bare alpha-Al2O3 (0001), surface Al atom (bonded to 3 O, and to F of the adsorbate; 0.3 Å above the adsorbate-free surface's top heavy atom) beside intact adsorbed ClF3, adsorption density 0.73 nm⁻²
functional: HSE06 ΔSCF on r2SCAN+rVV10 geometries
remark: its lab check passed, but had no case like this; its calibration, in a metal, may not carry over; at best metastable, as a reacted form is lower
Al 2p3/2 XPS peak position on a binding-energy scale zeroed at the adsorbate-free surface's vacuum level and calibrated with one measured line: 78.66 eV